Calculated properties

[HSE06 ΔSCF on r2SCAN+rVV10 geometries] amorphous SiO2 with 4.1 OH per nm², N atom (in C4H13N2Si; bonded to 2 C and Si) of the adsorbed product of the step O-H* + SiH(NMe2)3 → O-SiH(NMe2)2* + HNMe2, coverage 0.69 per nm² (remark: its lab check passed, but had no case like this; one small patch, and a learned potential made the glass; the surface is metastable, as it has a lower form; the product may have lower forms): N 1s BE (vs. E_vac of the adsorbate-free surface, one-point calibration to experiment) = 404.15 eV
[r2SCAN+rVV10] bare W(110) slab, reaction Mo(PhEt)2 → C16H19Mo* + H* (by C-H scission; Mo(PhEt)2 = bis(ethylbenzene)molybdenum) at a full inhibitor layer of pyridine (bound by pyridine → C5H4N* + ½ H2; 4.7 per nm²), less one molecule per cell,, 1.48 nm² surface unit cell (remark: not checked against measurements; a spectator ligand has slipped on or left its metal; a structure isn't fully relaxed; other bonds change too; the inhibitors move aside, over an unknown barrier): E_TS relative to the separated reactants = -0.17 eV, ΔE‡ shift of the TS level by the inhibitor (inhibited − uninhibited, best site on each) = 3.73 eV, ΔE_r for forming the adsorbed products from the non-interacting reactants = -1.08 eV
[r2SCAN+rVV10] otherwise adsorbate-free Si(001)-(2×1), reaction SiH2* → SiH* + H* (decomposition of an adsorbed fragment; the group's H moves to a surface Si atom that is bonded to its site) bridging neighbouring atoms of two dimers in one row (Ge and Ge), surface cell area 2.36 nm² (remark: a state with two lone dangling bonds may have a lower, spin-polarized form): zero-point vibrational contribution to the energy of reaction = -0.01 eV
[hybrid DFT (HSE06)] Dy2O3 [Ia-3], interstitial As, with the pure elements as reservoirs (remark: a lower state may be missing; the guest's 4f shell is frozen; not checked against measurements): formation energy (E_F = E_g/2) = 4.28 eV, energetically most favorable charge state, Fermi level halfway between VBM and CBM = 3 e, defect formation energy at the valence band maximum (q = +3) = -3.93 eV, defect formation energy at the valence band maximum (q = +1) = 1.79 eV, defect formation energy at the valence band maximum (q = -1) = 8.88 eV, defect formation energy at the valence band maximum (q = -3) = 16.91 eV
[DFT (r2SCAN)] indium gallium oxide (amorphous, 3 In per 1 Ga), Ga atom (with a share of the trapped electrons; neighbours O at 1.91, 1.94 and 2.02 Å; nearest metal In at 2.91 Å; 1.58 Å from the defect) at an O vacancy (charge 0; the missing O was bonded to 2 In and 1 Ga; nearest metals Ga at 1.6 Å, In at 2.2 Å, In at 2.6 Å, Ga at 3.0 Å and In at 3.6 Å) (remark: not checked against measurements; a learned potential made the glass; with the core hole its sign may differ): initial-state chemical shift of the Ga 1s binding energy from its mean in the defect-free film = 0.25 eV, Ga 1s binding energy shift in the initial-state approximation, relative to the same atom without the defect = 0.18 eV
[PBEsol ΔSCF on r2SCAN+rVV10 geometries] β-Si3N4(0001) surface with 6.0 NH2 and 6.0 NH groups per nm², C atom (in C10H24N3W; bonded to 3 H and N; one of 2 alike) of the adsorbed product of the step N-H* + W(NtBu)2(NMe2)2 → N-W(NtBu)2(NMe2)* + HNMe2, at a coverage of 0.67/nm² (remark: not checked against measurements; the product may have lower forms): core-level C 1s binding-energy shift (relative to C bonded to 3 H and N in gaseous W(NtBu)2(NMe2)2) = -1.01 eV
[scalar-relativistic PBE0] Tc + Ba system (two neutral atoms in free space), lowest state found, E(AB) − E(A) − E(B) (remark: not checked against measurements): E_int at R = 0.35 Å = 8921.5 eV, E_int at R = 0.4 Å = 6156.7 eV, E_int at R = 0.45 Å = 4441.6 eV, E_int at R = 0.5 Å = 3292.1 eV, E_int at R = 0.6 Å = 1869.4 eV, E_int at R = 0.7 Å = 1080.8 eV
[r2SCAN-D4//ωB97X-D3(BJ)] gaseous FeI2, name: iron diiodide (remark: not checked against measurements; probably a little low, as the bonds to iodine come out too short): E(neutral) − E(anion) with both at the neutral equilibrium geometry = 2.33 eV, VDE of the anion = 2.37 eV
[DFT (r2SCAN)] 4H-carborundum, C self-interstitial paired with N at an interstitial site, 4H polytype, charge -1, on the C site with 4 Si at 1.89 Å, atom: Si with 1 N at 1.71 Å and 3 C at 1.72 to 1.83 Å, 1.7 Å from the defect: ground-state Bader charge of Si = 2.86 e, change in Si Bader charge relative to the perfect crystal = 0.13 e
[DFT (r2SCAN)] low-density a-InGaZnO4 model with ρ = 4.75 g·cm⁻³, O atom (of a hydroxyl; neighbours Ga at 1.87 Å (which has 4 O), Ga at 1.90 Å (4 O); H at 1.000 Å; 1.0 Å from the defect) at interstitial H (charge +1; as a hydroxyl; nearest metals Ga at 2.5 Å, Ga at 2.5 Å, Zn at 2.6 Å, In at 2.9 Å and In at 3.2 Å) (remark: such values missed their lab check; a learned potential made the glass; the structure isn't a minimum in HSE06): ¹⁷O NMR quadrupolar coupling parameter C_Q = 7.35 MHz, quadrupolar asymmetry parameter η_Q = 0.45
[ωB97M-V//ωB97X-D3(BJ)] the gas-phase dissociation SH(OEt)⁺ → S(OEt)⁺ + H (remark: not checked against measurements): energy change on dissociation at 0 K = 3.26 eV
[HSE06 on r2SCAN geometries] Mg atom dissolved interstitially in amorphous AlN, averaged over cells with only the lowest-energy site of each counted (remark: not checked against measurements; a learned potential made the glass; a charge between them is left out, as it didn't stay on the guest): (0/+2) defect level above the top of the valence band = 2.33 eV
[r2SCAN+rVV10] Zn2SiO4 in the amorphous state, reaction Si-O + HF → Si-F + H-O of one molecule with one Si-O bond, 2 typical bonds, averaged (remark: barely checked against measurements; a learned potential made the glass; probably about 0.2 eV too low, to judge by coupled cluster on molecules; the search is unsure in glasses with a metal; many such bonds gave no path; the molecule may have easier ways to react; at some sites a higher saddle may lie on the way): energy of the transition state with respect to the separated reactants (free molecule and glass) = 1.01 eV
[B3LYP-D4/C-PCM] transition state of the second step of aqueous silicon–nitrogen bond cleavage by HF in the silicon nitride model compound Si(NH2)2(OH)–NHSiH3, 3 further explicit waters, etchant at 1 mol/L, associative path; at this point: H transfer: Si–N(leaving group) distance = 1.735 Å, magnitude of the imaginary frequency ν‡ = 78 cm⁻¹
[LC-ωPBE-D3(BJ)/SMD//B3LYP-D4] transformation of Si(OH)3(OAl(OH)2(H2O)) into Si(OH)4 and Al(OH)2(NH2)(H2O) by reaction with NH3 under aqueous conditions, 1 M undissociated species in pure water, implicit solvent only (remark: checked against only a few measurements): Gibbs free energy change for the reaction at 25 °C = -12.6 kJ mol⁻¹
[rev-vdW-DF2] RuO3(OH)_ads → RuO4_ads + H_ads on aluminum-terminated RuAl(100) (remark: this method missed its lab check): forward activation barrier from the adsorbed reactant = 1.39 eV
[r2SCAN with HSE06 band edges] alpha-aluminum(III) oxide, Mo at an interstitial site, under the most favourable growth conditions for the dopant, Δμ_Mo = 0 eV relative to the elemental phase (remark: a lower state may be missing; an unsure finite-size correction; not checked against measurements): defect formation energy at the valence band maximum (q = +6) = -8.44 eV, defect formation energy at the valence band maximum (q = +2) = 0.63 eV
[hybrid DFT (HSE06)] intermetallic Au2HfAl [No. 225], geometry optimized at the r²SCAN level (remark: the lattice has imaginary phonons at 295 K in one or more functionals): product of bulk resistivity and electron mean free path, ρ₀λ, for constant mean free path = 13.6 ×10⁻¹⁶ Ω m²
[r2SCAN+rVV10] bare Ru(0001) slab, reaction Ru(chd)(CO)3 → C9H7O3Ru* + H* (by C-H scission; Ru(chd)(CO)3 = tricarbonyl(1,3-cyclohexadiene)ruthenium) at a full inhibitor layer of acetic acid (bound by AcOH → C2H3O2* + ½ H2; 7.6 per nm²), less one molecule per cell,, 1.57 nm² surface unit cell (remark: not checked against measurements; a product has no bond to the surface, and might desorb): ΔE_r for forming the adsorbed products from the non-interacting reactants = 0.40 eV
[DFT (r2SCAN)] N_O defect in a-Ga-Zn-O (Ga/Zn = 5/1), charge +1, as N bonded to an O, with O bonded to Ga at 1.85 Å, Zn at 1.95 Å, and N bonded to Ga at 1.89 Å, Ga at 1.90 Å, Zn at 2.18 Å (remark: a learned potential made the glass): O–N bond length = 1.513 Å, wavenumber of the highest harmonic normal mode of the defect in a frozen host = 861 cm⁻¹, net Bader charge of that oxygen atom = -0.88 e, net Bader charge of that nitrogen atom = -0.95 e
[ωB97X-D3(BJ)] TS of the protolysis WCl5(g) + HI(g) → WCl4I(g) + HCl(g), along the doublet reaction coordinate: interatomic distance R(H-Cl) of the incipient bond = 1.68 Å, Mayer bond order between the bond-forming H and Cl atoms = 0.33
[hybrid DFT (HSE06)] hydrogen interstitial near the heterointerface of an amorphous HfO2 film on amorphous SiO2, 2.3 Å from interface 2 in a-SiO2, bonded to 1 O for q = +1 and to 1 Si for q = -1 (remark: one site in one model; not converged with the cell's size; its depth differs with its charge; this method missed its lab check; includes rebonding): offset ΔQ of the potential energy minima in the configuration coordinate diagram, +1/-1 = 12.1 amu^½ Å
[CCSD(T)//ωB97X-D3(BJ)] formation of the ZrO⁺/H⁻ ion pair in electron collisions with free Zr(O)H molecules (remark: not checked against measurements; some of this molecule's thresholds have a large triples correction): thermochemical reaction threshold ΔE(0 K) = 8.85 eV
[TASK] C on Si's site near the interface of nitrided SiO2 on 4H-SiC(11-20), in 4H-SiC, 3.7 Å from interface 2, site coordinated by 4 C (remark: one site in one model; the same calculation in HSE06 missed its lab check): effective electron correlation energy, U_eff, of the defect in charge state 0 = 3.16 eV, effective electron correlation energy, U_eff, of the defect in charge state -1 = 0.22 eV